Simulation summary

La3Mg4Lu (P4/mmm) ((001)-plane biaxial strain: +0.75%) was studied in r2SCAN+D4, where its atomic volume equals 29.8 Å³ per atom.